First-principles data

AlB₃N₄ (Imm2, #44) was studied in r2SCAN+D3(BJ), where its electron effective mass equals 0.71 mₑ.
Mg2Zn3O5 (Cm) was studied in AM05, where its electron effective mass equals 0.25 mₑ.
CaPbZr₂O₆ (Pmm2, #25) (under 2.5 GPa) was studied in DFT-LDA, where its electron effective mass equals 0.88 mₑ.
Within DFT-LDA, YGa₂AlN₄ (Pm, #6) is found to have an electron effective mass of 0.23 mₑ.
Within PW91, GaAl₃N₄ (P3m1, #156) ((0001) in-plane biaxial strain of +3%, no out-of-plane cell relaxation) is found to have an electron effective mass of 0.23 mₑ.
SnSi₃Ge₄ (P4̄m2, #115) (+1.6% [001] uniaxial strain) was studied in GFN1-xTB (tight binding) (remark: doubtful: the gap is so narrow that the bands may be inverted), where its electron effective mass equals 0.25 mₑ.
K₃TaO₈ (I4̄2m, #121) ((001) in-plane biaxial strain of +1.5%) was studied in DFT (PBEsol), where its electron effective mass equals 1.43 mₑ.
Within DFT (PBE), K₂La₂Ti₃O₁₀ (I4/mmm, #139) is found to have an electron effective mass of 0.64 mₑ.
Within vdW-DF, Sr₂HfSnO₆ (I4/m, #87) (-2% [110] uniaxial strain) (remark: doubtful: the cells may be in different spin or electronic states, so their differences needn't come from the stated change) is found to have an electron effective mass of 0.49 mₑ.
AgTlTeO₃ (Iba2, #45) (shear strain of +3.38% between the [100] and [010] directions) was studied in DFT (PBE), where its electron effective mass equals 0.57 mₑ.
Within DFT (PBEsol), Y₂BiAlO₆ (Fm3̄m, #225) (remark: doubtful: the gap is so narrow that the bands may be inverted) is found to have an electron effective mass of 0.56 mₑ.
Within DFT (PBEsol), cubic BaTiO₃ is found to have an electron effective mass of 0.56 mₑ. Measurements on BaTiO3 (phase not stated) find an electron mass of 10 m_e (smallest effective mass, slightly oxygen-deficient).